Computed values

tetragonal Ba₂InBi₄ in I4/mmm | r2SCAN+rVV10 | N(EF) 0.41 per eV per atom
orthorhombic manganese telluride in Pnma | r2SCAN+rVV10 | net spin moment 0.0 μ_B/atom